Computed values

Calculations on an Al vacancy near the interface of pseudomorphic Al0.5Ga0.5N on GaN(0001) (1.0 Å into the Al0.5Ga0.5N from interface 2, the N face, (000-1), of GaN against Al0.5Ga0.5N, at a site bonded to 4 N) with hybrid DFT (HSE06) (remark: one site in one model; a metastable level; a broken-symmetry spin state; this method missed its lab check) yield a vertical level above valence band of GaN (charge +1 to 0) of 1.00 eV, a relaxation energy after the vertical transition (charge +1 to 0) of 0.37 eV, a vertical level above valence band of GaN (charge 0 to +1) of 0.27 eV, a relaxation energy after the vertical transition (charge 0 to +1) of 0.36 eV and a mass-weighted displacement ΔQ between the charge states (+1/0) of 1.5 amu^½ Å.
Calculations on gaseous ZrH2 (name: zirconium dihydride) with binary-encounter-Bethe (BEB) theory on G0W0 levels//ωB97X-D3(BJ) (remark: not checked against measurements) yield a peak total electron-impact ionization cross section of 7.71 Å² and an electron energy at the peak of the ionization cross section of 52 eV.
With HISS, we obtain for a Si dangling bond back-bonded to three O atoms near the interface of SiO$_{2}$ on Si$_{0.5}$Ge$_{0.5}$(001) strained to Si (3.6 Å into the amorphous SiO2 from interface 2, total charge 0, reaction: Si-H + HCl → Si-Cl + H2) (remark: one path at one site in one model; the products have a lower arrangement; not checked against measurements) an energy of the final state relative to the neutral passivated site alone and HCl in the gas of -0.33 eV.
With r2SCAN+rVV10, we obtain for the reaction O-SiHCl2* + H2 → O-SiH2Cl* + HCl (co-reactant's ligand exchange; following O-H* + SiHCl3 → O-SiHCl2* + HCl; the grafted Si is bonded to one O of the surface) on α-cristobalite SiO$_{2}$(101) with a single-silanol surface concentration of 4.9 × 10¹⁴ cm⁻² (cell area 1.63 nm²) a highest occupied level of the slab (after the step, with any gaseous product gone, relative to vacuum) of -7.75 eV, a lowest unoccupied level of the slab (after the step, with any gaseous product gone, relative to vacuum) of -1.41 eV and a change in the cell's outward dipole (after the step, with any gaseous product gone, from the surface before the step) of 0.01 e Å.
Calculations on amorphous Y$_{2}$Si$_{2}$O$_{7}$ with one added Ni atom (q = 0, mean over supercells) with PBEsol on r2SCAN geometries (remark: not checked against measurements; a learned potential made the glass; may be too low, as a lower state was found) yield a barrier to migrate 10 Å from its lowest site of 1.61 eV.
With hybrid DFT (HSE06), we obtain for Pd on the La site in rhombohedral perovskite LaAlO$_{3}$ a highest stable charge of 1 e and a lowest stable charge of -3 e.
With binary-encounter-Bethe (BEB) theory on G0W0 levels//ωB97X-D3(BJ), we obtain for gaseous Ru(C4H6)(CO) (name: (butadiene)(carbonyl)ruthenium) (remark: not checked against measurements) a total electron-impact ionization cross section at 8 eV of 0.0599 Å², a total electron-impact ionization cross section at 10 eV of 1.05 Å², a total electron-impact ionization cross section at 12 eV of 2.44 Å², a total electron-impact ionization cross section at 15 eV of 4.80 Å², a total electron-impact ionization cross section at 20 eV of 9.23 Å² and a total electron-impact ionization cross section at 30 eV of 15.4 Å².
Calculations on gaseous InH(NMe2)2 (name: bis(dimethylamido)hydridoindium) with G0W0@ωB97X-D3(BJ)//ωB97X-D3(BJ) (remark: not checked against measurements) yield a binding energy of occupied level 8 (counted from the highest, with levels of like energy grouped) of 13.6 eV, a binding energy of occupied level 9 (counted from the highest, with levels of like energy grouped) of 14.8 eV, a binding energy of occupied level 10 (counted from the highest, with levels of like energy grouped) of 15.1 eV, a binding energy of occupied level 11 (counted from the highest, with levels of like energy grouped) of 15.4 eV, a binding energy of occupied level 12 (counted from the highest, with levels of like energy grouped) of 16.2 eV and a binding energy of occupied level 13 (counted from the highest, with levels of like energy grouped) of 19.6 eV.
Calculations on the removal of one surface atom as SiF4(g) on reconstructed F/NH-containing amorphous Si$_{3}$N$_{4}$ with 1.7 nm⁻² of N each substituted by 3 F (1.16 nm² supercell) with RPBE//r2SCAN+rVV10 (remark: not checked against measurements; a rebuilt layer, which a real surface needn't reach; an upper bound; one patch of a glass that a learned potential made) yield a removal energy (at the easiest site found, with any ligands taken from the surface) of 1.93 eV.
Calculations on La on the Hf site paired with W on the Hf site in ordered Hf$_{0.5}$Zr$_{0.5}$O$_{2}$ [Pc] (ordered alloy, lowest-energy configuration for each charge state) with DD-r2SCAN (remark: the supercell may bias an open shell's anisotropy; not checked against measurements) yield a slope of the formation energy with tensile biaxial strain in the (001) plane (charge 0) of -182 meV/% and a slope of the formation energy with tensile strain under uniaxial stress along [100] (charge 0) of -49 meV/%.
Calculations on a single Ni adatom on Si(100)-(2×1), with one OH and one H on each dimer, and every OH on the same side of the row with r2SCAN+rVV10 (remark: this method missed its lab check on barriers; the search for paths was incomplete; it lies within the top layers, so is no ordinary adatom; the saddle lies beneath the surface) yield a hopping diffusion barrier in the easiest direction of 0.777 eV.
Calculations on the ligand transfer O* + TiF4 → O-TiF3* + F*, which hands F to a top Sn atom (originally bonded to 5 O) on (110) face of rutile SnO$_{2}$ without adsorbates (1.29 nm² supercell) with r2SCAN+rVV10 (remark: sensitive to the slab's thickness) yield a length of the new F-Sn bond in the product of 1.92 Å and a length of the new Ti-O bond in the product of 1.78 Å.